Calculations on monoclinic VTiSi₂ (space group P2₁/m, No. 11) with PBE yield a D(E) averaged from about 0.2 eV below to about 0.2 eV above E_F of 0.685 states/eV per atom.
Calculations on triclinic Ga₃Al₃AsP₅ (space group P1, No. 1) with PBE yield a harmonic mean of the directional hole effective masses of 0.259 m0.
With MACE-MPA-0 (machine-learned potential), we obtain for CoNiSn2 (space group Pmm2) (-1.2% uniaxial strain along [100]) (remark: doubtful: it relaxed to a cell whose proportions differ from the given one's by over 8%) an energy difference ΔE with respect to the unstrained lattice of 0.167 meV atom⁻¹ and a longitudinal stress in uniaxial tension (+) or compression (−) of -0.264 GPa.
With HSE03, we obtain for YBiSc8Ga2N12 (space group C2/m) a calculated band-gap energy of 0.0 eV.
Calculations on monoclinic ZnCdO₂ (space group Cm, No. 8) (-2% biaxial strain in the (010) plane) with PBE yield a calculated E_g^dir of 0.150 eV.
Calculations on hexagonal SiSn (space group P6₃mc, No. 186) (+1% biaxial strain in the (0001) plane, other dimensions held) with PBE yield a calculated band-gap energy of 0.0 eV.
With r²SCAN+rVV10, we obtain for tetragonal SrCaRu₂O₆ (space group I4̄2m, No. 121) (remark: doubtful: it includes the strain energy of another functional's geometry) a formation energy of -2.1 eV/atom.
Calculations on monoclinic In₅P₂AsSb₂ (space group Cm, No. 8) with r²SCAN+D3(BJ) (remark: doubtful: it includes the strain energy of another functional's geometry) yield a formation energy of -0.3 eV/atom.